Calculated properties

- In0.125Al0.875N/Al0.9375Ga0.0625N on AlN(0001): HSE06 + SOC conduction band offset E$_c$(Al$_{0.9375}$Ga$_{0.0625}$N) − E$_c$(In$_{0.125}$Al$_{0.875}$N) 0.730 eV, calculated bandgap of In$_{0.125}$Al$_{0.875}$N 4.462 eV, calculated bandgap of Al$_{0.9375}$Ga$_{0.0625}$N 5.474 eV
- MgS$_{1-x}$Te$_x$ (x = 0.6875)/CdSe$_{1-x}$Te$_x$ (x = 0.3125) interface, coherently strained to (001)-oriented MgS$_{0.3125}$Te$_{0.6875}$: HSE06 + SOC conduction band offset E$_c$(CdSe$_{0.6875}$Te$_{0.3125}$) − E$_c$(MgS$_{0.3125}$Te$_{0.6875}$) -1.361 eV, valence band offset E$_v$(MgS$_{0.3125}$Te$_{0.6875}$) − E$_v$(CdSe$_{0.6875}$Te$_{0.3125}$) -0.253 eV, calculated bandgap of MgS$_{0.3125}$Te$_{0.6875}$ 2.741 eV, calculated bandgap of CdSe$_{0.6875}$Te$_{0.3125}$ 1.127 eV
- In$_{0.1875}$Al$_{0.3125}$Ga$_{0.5}$N/GaN interface, coherently strained to (10−10)-oriented GaN: HSE06 + SOC conduction band offset E$_c$(GaN) − E$_c$(In$_{0.1875}$Al$_{0.3125}$Ga$_{0.5}$N) 0.156 eV, calculated bandgap of In$_{0.1875}$Al$_{0.3125}$Ga$_{0.5}$N 3.178 eV, calculated bandgap of GaN 3.222 eV
- NaTa$_x$Nb$_{1-x}$O$_3$ (x = 0.25)/SrTiO$_3$ interface, coherently strained to (001)-oriented NdGaO$_3$: a dielectric-dependent hybrid + SOC (remark: this method failed a lab check: barrier for electrons) conduction band offset E$_c$(SrTiO$_3$) − E$_c$(NaTa$_{0.25}$Nb$_{0.75}$O$_3$) 0.255 eV
- In$_{0.625}$Al$_{0.25}$Ga$_{0.125}$As/InP interface, coherently strained to (001)-oriented InP: HSE06 + SOC conduction band offset E$_c$(InP) − E$_c$(In$_{0.625}$Al$_{0.25}$Ga$_{0.125}$As) 0.116 eV, valence band offset E$_v$(In$_{0.625}$Al$_{0.25}$Ga$_{0.125}$As) − E$_v$(InP) 0.344 eV, calculated bandgap of In$_{0.625}$Al$_{0.25}$Ga$_{0.125}$As 0.924 eV, calculated bandgap of InP 1.384 eV
- CdS$_{0.25}$Se$_{0.375}$Te$_{0.375}$/MgS$_{0.0625}$Se$_{0.375}$Te$_{0.5625}$ interface, coherently strained to (001)-oriented CdSe$_{0.75}$Te$_{0.25}$: HSE06 + SOC conduction band offset E$_c$(MgS$_{0.0625}$Se$_{0.375}$Te$_{0.5625}$) − E$_c$(CdS$_{0.25}$Se$_{0.375}$Te$_{0.375}$) 1.220 eV, valence band offset E$_v$(CdS$_{0.25}$Se$_{0.375}$Te$_{0.375}$) − E$_v$(MgS$_{0.0625}$Se$_{0.375}$Te$_{0.5625}$) 0.461 eV, calculated bandgap of CdS$_{0.25}$Se$_{0.375}$Te$_{0.375}$ 1.183 eV, calculated bandgap of MgS$_{0.0625}$Se$_{0.375}$Te$_{0.5625}$ 2.864 eV
- LaLuO$_3$/KNbO$_3$ interface, coherently strained to (001)-oriented SrZr$_{0.75}$Hf$_{0.25}$O$_3$: a dielectric-dependent hybrid + SOC (remark: this method failed a lab check: barrier for electrons) conduction band offset E$_c$(KNbO$_3$) − E$_c$(LaLuO$_3$) -3.877 eV
- β-(Al$_x$Ga$_{1-x}$)$_2$O$_3$ (x = 0.25)/β-AlGaO$_3$ interface, coherently strained to (010)-oriented β-Al$_{0.5}$Ga$_{1.5}$O$_3$: a dielectric-dependent hybrid + SOC conduction band offset E$_c$(β-AlGaO$_3$) − E$_c$(β-Al$_{0.5}$Ga$_{1.5}$O$_3$) 0.616 eV, calculated bandgap of β-Al$_{0.5}$Ga$_{1.5}$O$_3$ 5.583 eV, calculated bandgap of β-AlGaO$_3$ 6.261 eV